gas-phase reaction [BCl2(SH)]2 → 2 BCl2(SH)
functional: ωB97M(2)//PBE0-D3(BJ)
remark: not checked against measurements
ΔH_diss(298 K): -2.9 kJ/mol